Simulation summary

compound & symmetry & case & experiment & method & incompressibility [GPa] \\
\hline
L12 Fe$_{3}$Ga & - & - & - & DFT (PBE) & 171 \\
SnGe$_{4}$SeTe$_{4}$ & Cm, No. 8 & - & - & PET-OMAD-S (machine-learned potential) & 38 \\
Ti$_{3}$Ni$_{3}$Ge$_{2}$Si & P$\bar{6}$, No. 174 & - & - & MACE-MPA-0 (machine-learned potential) & 155 \\
VMoB4 & Pmmm & - & - & MACE-MPA-0 (machine-learned potential) & 330 \\
SnGe & F-43m & - & - & DFT (PBE) & 46 \\
BaAu2Se2 & I4/mmm & - & - & PET-OMAD-S (machine-learned potential) & 66 \\
TaNbCN & P3m1, No. 156 & - & - & DFT (PBEsol) & 321 \\
GaAlAsSb & Pmm2, No. 25 & - & - & rev-vdW-DF2 & 56 \\
face-centered cubic Ru & - & - & Ru (hcp, P63/mmc): bulk modulus = 320.8 GPa & DFT (PBEsol) & 344 \\
SrCaS$_{2}$ & R$\bar{3}$m, No. 166 & - & - & DFT (LDA) & 63 \\
MoWN$_{2}$ & P3m1, No. 156 & - & - & SevenNet-l3i5 (machine-learned potential) & 350 \\
MgZnSi$_{2}$O$_{6}$ & R3, No. 146 & - & - & SevenNet-l3i5 (machine-learned potential) & 186 \\
HfNbCN & P4/mmm, No. 123 & - & - & PET-OMAD-S (machine-learned potential) & 264 \\
CsCl-type IrAl & - & - & - & DFT (r2SCAN) & 254 \\
MoRuSi & F$\bar{4}$3m, No. 216 & - & - & DFT (PBE) & 212 \\
MgBe$_{2}$As$_{2}$ & P$\bar{3}$m1, No. 164 & - & - & rSCAN & 82 \\
PbZrO$_{3}$ & Pm$\bar{3}$m, No. 221 & P = 5 GPa & PbZrO3 (Pbam) at ambient pressure: bulk modulus = 102 GPa & DFT (r2SCAN) & 192 \\
InP & P$\bar{6}$m2, No. 187 & - & InP (cubic, F-43m): bulk modulus = 71 GPa & DFT (LDA) & 78 \\
Ti$_{4}$CdSnC$_{2}$ & P$\bar{6}$m2, No. 187 & - & - & SevenNet-l3i5 (machine-learned potential) & 118 \\
TiRuPtSi$_{2}$ & I$\bar{4}$m2, No. 119 & - & - & PET-OMat-S (machine-learned potential) & 182 \\
BiSbTe$_{2}$ & P3m1, No. 156 & - & - & MACE-MPA-0+D3(BJ) (machine-learned potential) & 40 \\
Mn4GaAlC2 & P-6m2 & - & - & SevenNet-0 (machine-learned potential) & 169 \\
CaTe$_{2}$ & Pa$\bar{3}$, No. 205 & - & - & DFT (PBE) & 29 \\
MgZnGe$_{2}$O$_{6}$ & Pmc2$_{1}$, No. 26 & - & - & SevenNet-l3i5+D3(BJ) (machine-learned potential) & 203 \\